Crystal; Space group; Method; Result
monoclinic W3Te2S4; Cm, #8; r2SCAN+D4; mean atomic volume 21 Å3/atom
NaOs2O6; P21/m; r2SCAN; enthalpy of formation -1.3 eV/atom
rhombohedral Au3SI; R3m, #160; HSE06; computed direct band gap 3.28 eV
rhombohedral K3Ag3As2; R-3m, #166; PBE; magnetic moment 0.0 μ_B/atom
tetragonal LaIrAl4Si2; P4/mmm, #123; PBE; enthalpy of formation -0.7 eV/atom
cubic LiClO4; P-43m, #215; PBE; magnetic moment 0.0 μ_B/atom
monoclinic Cs4Sb2I3Cl9; Cm, #8; HSEsol; magnetic moment 0.0 μ_B/atom
tetragonal ordered Mg0.25Zn0.75Te; I-42m, #121; r2SCAN; magnetic moment 0.0 μ_B/atom